Simulation summary

* an extra Ge atom in organosilicate glass (SiCOH) with one methyl group to three Si, mean over cells' lowest sites: r2SCAN+rVV10 on r2SCAN geometries (remark: not checked against measurements; the glass is a bond-switching model) transition level above valence band (+2/+1) 1.84 eV, transition level above valence band (+1/0) 2.03 eV